When amorphous As5Se63Te32 is calculated with r2SCAN+rVV10 (remark: a learned potential made the glass; this method failed its lab check; its conductivities tend to be low), the 600 K thermal conductivity by the Allen-Feldman (AF) method is 0.142 W/m·K.

When amorphous In0.56W0.17Al0.15Si0.12O1.815 is calculated with r2SCAN+rVV10 (remark: a learned potential made the glass; this method failed its lab check; its conductivities tend to be low), the 600 K thermal conductivity by the Allen-Feldman (AF) method is 0.707 W/m·K.

When amorphous Al0.62Ti0.38O1.69 is calculated with r2SCAN+rVV10 (remark: a learned potential made the glass; this method failed its lab check; its conductivities tend to be low), the 100 K thermal conductivity by the Allen-Feldman (AF) method is 0.549 W/m·K, the 150 K thermal conductivity by the Allen-Feldman (AF) method is 0.865 W/m·K, the 200 K thermal conductivity by the Allen-Feldman (AF) method is 1.11 W/m·K, the 250 K thermal conductivity by the Allen-Feldman (AF) method is 1.29 W/m·K, the 400 K thermal conductivity by the Allen-Feldman (AF) method is 1.58 W/m·K and the 500 K thermal conductivity by the Allen-Feldman (AF) method is 1.68 W/m·K.

We ran r2SCAN+rVV10 on amorphous Ti0.73Pb0.27O1.73 (remark: a learned potential made the glass; this method failed its lab check; its conductivities tend to be low) and found that its 100 K thermal conductivity by the Allen-Feldman (AF) method is 0.384 W/m·K, its 150 K thermal conductivity by the Allen-Feldman (AF) method is 0.560 W/m·K, its 200 K thermal conductivity by the Allen-Feldman (AF) method is 0.689 W/m·K, its 250 K thermal conductivity by the Allen-Feldman (AF) method is 0.781 W/m·K, its 400 K thermal conductivity by the Allen-Feldman (AF) method is 0.930 W/m·K and its 500 K thermal conductivity by the Allen-Feldman (AF) method is 0.976 W/m·K.

We ran r2SCAN+rVV10 on amorphous Si0.54Ca0.35La0.11O1.595 (remark: a learned potential made the glass; this method failed its lab check; its conductivities tend to be low) and found that its 100 K thermal conductivity by the Allen-Feldman (AF) method is 0.432 W/m·K, its 150 K thermal conductivity by the Allen-Feldman (AF) method is 0.576 W/m·K, its 200 K thermal conductivity by the Allen-Feldman (AF) method is 0.668 W/m·K, its 250 K thermal conductivity by the Allen-Feldman (AF) method is 0.731 W/m·K, its 400 K thermal conductivity by the Allen-Feldman (AF) method is 0.837 W/m·K and its 500 K thermal conductivity by the Allen-Feldman (AF) method is 0.874 W/m·K.

When amorphous Al73Si22Ba5 oxide is calculated with r2SCAN+rVV10 (remark: a learned potential made the glass; this method failed its lab check; its conductivities tend to be low), the 100 K thermal conductivity by the Allen-Feldman (AF) method is 0.486 W/m·K, the 150 K thermal conductivity by the Allen-Feldman (AF) method is 0.737 W/m·K, the 200 K thermal conductivity by the Allen-Feldman (AF) method is 0.925 W/m·K, the 250 K thermal conductivity by the Allen-Feldman (AF) method is 1.06 W/m·K, the 400 K thermal conductivity by the Allen-Feldman (AF) method is 1.29 W/m·K and the 500 K thermal conductivity by the Allen-Feldman (AF) method is 1.37 W/m·K.

When amorphous In0.41Si0.24Sn0.23Mg0.12O1.675 is calculated with r2SCAN+rVV10 (remark: a learned potential made the glass; this method failed its lab check; its conductivities tend to be low), the 100 K thermal conductivity by the Allen-Feldman (AF) method is 0.380 W/m·K, the 150 K thermal conductivity by the Allen-Feldman (AF) method is 0.503 W/m·K, the 200 K thermal conductivity by the Allen-Feldman (AF) method is 0.586 W/m·K, the 250 K thermal conductivity by the Allen-Feldman (AF) method is 0.643 W/m·K, the 400 K thermal conductivity by the Allen-Feldman (AF) method is 0.732 W/m·K and the 500 K thermal conductivity by the Allen-Feldman (AF) method is 0.760 W/m·K.

We ran r2SCAN+rVV10 on amorphous Hf0.32La0.3Si0.22Al0.16O1.77 (remark: a learned potential made the glass; this method failed its lab check; its conductivities tend to be low) and found that its 100 K thermal conductivity by the Allen-Feldman (AF) method is 0.349 W/m·K, its 150 K thermal conductivity by the Allen-Feldman (AF) method is 0.475 W/m·K, its 200 K thermal conductivity by the Allen-Feldman (AF) method is 0.567 W/m·K, its 250 K thermal conductivity by the Allen-Feldman (AF) method is 0.633 W/m·K, its 400 K thermal conductivity by the Allen-Feldman (AF) method is 0.739 W/m·K and its 500 K thermal conductivity by the Allen-Feldman (AF) method is 0.772 W/m·K.

We ran r2SCAN+rVV10 on amorphous Zr0.31Ti0.28Al0.26Hf0.15O1.87 (remark: a learned potential made the glass; this method failed its lab check; its conductivities tend to be low) and found that its 600 K thermal conductivity by the Allen-Feldman (AF) method is 1.24 W/m·K.

We ran r2SCAN+rVV10 on amorphous Ge6Te77S17 (remark: a learned potential made the glass; the alloy has partly unmixed; this method failed its lab check; its conductivities tend to be low) and found that its 600 K thermal conductivity by the Allen-Feldman (AF) method is 0.139 W/m·K.

We ran r2SCAN+rVV10 on amorphous Zr0.5Te0.5O2 (remark: a learned potential made the glass; this method failed its lab check; its conductivities tend to be low) and found that its 100 K thermal conductivity by the Allen-Feldman (AF) method is 0.338 W/m·K, its 150 K thermal conductivity by the Allen-Feldman (AF) method is 0.459 W/m·K, its 200 K thermal conductivity by the Allen-Feldman (AF) method is 0.547 W/m·K, its 250 K thermal conductivity by the Allen-Feldman (AF) method is 0.610 W/m·K, its 400 K thermal conductivity by the Allen-Feldman (AF) method is 0.712 W/m·K and its 500 K thermal conductivity by the Allen-Feldman (AF) method is 0.744 W/m·K.

We ran r2SCAN+rVV10 on amorphous Ge0.55Ta0.45O2.225 (remark: a learned potential made the glass; this method failed its lab check; its conductivities tend to be low) and found that its 100 K thermal conductivity by the Allen-Feldman (AF) method is 0.351 W/m·K, its 150 K thermal conductivity by the Allen-Feldman (AF) method is 0.457 W/m·K, its 200 K thermal conductivity by the Allen-Feldman (AF) method is 0.528 W/m·K, its 250 K thermal conductivity by the Allen-Feldman (AF) method is 0.580 W/m·K, its 400 K thermal conductivity by the Allen-Feldman (AF) method is 0.671 W/m·K and its 500 K thermal conductivity by the Allen-Feldman (AF) method is 0.703 W/m·K.